Within r2SCAN ΔSCF on r2SCAN+rVV10 geometries, a C atom (in C2H6Al; bonded to 3 H and Al; one of 2 alike) of the adsorbed product of the step O-SiMe3* + AlMe3 → O-AlMe2* + SiMe4 (earlier: SiMe3(NMe2) binds at O-H and loses NMe2 as HNMe2) on α-cristobalite SiO2(101) with 4.9 single silanols per nm² (coverage 0.61 per nm²) (remark: not checked against measurements; the product may have lower forms) is found to have a C 1s photoelectron binding-energy shift ΔE_b, taking C bonded to 3 H and Al in gaseous (CH3)3Al as zero of -0.38 eV, an initial-state component of the C 1s chemical shift with respect to C with one Al and 3 H neighbours in trimethylaluminium vapour of 0.23 eV and a final-state (screening) part of the C 1s shift (relative to C bonded to 3 H and Al in gaseous AlMe3) of -0.61 eV.